crystal; system; theory; remark; result
HfCp(NMe2)3 adsorbed on hydroxylated anatase TiO2(001), with 4.7 terminal OH per nm²; coverage 0.78 per nm², intact; r2SCAN+rVV10; "the real surface's reconstruction is left out; at best metastable, as a reacted form is lower in r2SCAN+rVV10"; "length of the shortest adsorbate-to-surface N-Ti bond 2.23 Å; largest change in Hf-N bond length on adsorption 0.161 Å; largest change in Hf-C bond length on adsorption -0.071 Å; largest change in C-N bond length on adsorption 0.033 Å"
CH3C(CH3)NH on the mixed nitrogen/titanium-terminated TiN (100) surface; -; rev-vdW-DF2; -; "d(N_ads–Ti_surf), shortest 2.23 Å; C–C bond length in the adsorbate 1.50 Å; internal C-N bond length of the adsorbate 1.29 Å"
SiH2(NMe2)2 adsorbed on bare C54-TiSi2(001); coverage 0.64 per nm², intact; optB88-vdW; "the thin slab distorts; the surface is metastable, as it has a lower form"; length of the shortest adsorbate-to-surface N-Ti bond 2.20 Å